First-principles data

monoclinic zirconium dioxide, substitutional nitrogen impurity at the oxygen site complexed with a substitutional lanthanum impurity at the zirconium site, lowest-energy configuration for each charge state / r²SCAN (remark: its two charges lie on unlike sites or axes; not checked against measurements) / transition level ε(1+/0) measured from the VBM: 1.32 eV / pressure coefficient of ε(+1/0) − EV: -23 meV/GPa / pressure coefficient of the (+1/0) transition level relative to the conduction band, as depth below the CBM: 23 meV/GPa
adsorbate-free monoclinic HfO2(-111), one impact of a neutral 25 eV Ar atom, θ = 75°, impact parameters 1.67 Å to Hf at 0.9 Å below the top and 1.94 Å to O at 0.4 Å below the top, T = 0 K, depth z positive into the slab from the highest host atom, z < 0 above it / r²SCAN molecular dynamics (remark: one trajectory, not a mean) / distance between the projectile and the closest atom at time 36.6 fs: 2.90 angstrom / distance between the projectile and the closest atom at time 42.6 fs: 3.07 angstrom / distance between the projectile and the closest atom at time 78.1 fs: 2.31 angstrom / distance between the projectile and the closest atom at time 85.5 fs: 2.10 angstrom / distance between the projectile and the closest atom at time 103.1 fs: 2.40 angstrom / distance between the projectile and the closest atom at time 133.8 fs: 3.60 angstrom
B1 magnesium oxide, magnesium vacancy complexed with a substitutional nitrogen impurity at the oxygen site, charge -1, spin 1, approx. C2v / r²SCAN on HSE06 geometries (remark: such values missed their lab check; not corrected for spin contamination; values under 150 MHz may be the supercell's) / spin-spin dipolar zero-field splitting parameter D: 40137 MHz / magnitude of the zero-field splitting parameter E (spin-spin contribution only): 79 MHz
surface dissociation step CH3CHCC* + * → CH3CCC* + H* on Co/Si-terminated CoSi2(110) / rev-vdW-DF2 / dTS(C-H), breaking bond: 1.74 angstrom / ν‡ (magnitude of the imaginary frequency, fixed slab): 649 cm^-1 / q_Bader(ads) at the TS: -2.21 e / ΔZPE‡ (forward): -0.17 eV